First-principles data

The (001) surface of ZrNbNiSi2 (space group C2/m) (8.2 Å film) was studied in optB88-vdW, where its near-Fermi-level density of states (DOS, window half-width ≈ 0.2 eV) equals 0.597 states/eV per atom.
Within HISS, orthorhombic NbSiC2 (space group Pmn2_1, #31) is found to have a near-Fermi-level density of states (DOS, window half-width ≈ 0.2 eV) of 0.281 states/eV per atom.
Within rVV10, a (0001) film of BaSn3 (about 8 Å thick, with Pb for the outermost Sn) (remark: doubtful) is found to have a near-Fermi-level density of states (DOS, window half-width ≈ 0.2 eV) of 0.774 states/eV per atom.
monoclinic ScHfTe4 (space group P2/m, #10) was studied in HSE06+D3(BJ), where its near-Fermi-level density of states (DOS, window half-width ≈ 0.2 eV) equals 0.306 states/eV per atom.